BaFe2Al9 in P6/mmm, V_Al (q = 0) defect (2-fold site), supercell size: 24 atoms, reference: pure elements; DFT-PBEsol; formation energy: 2.80 eV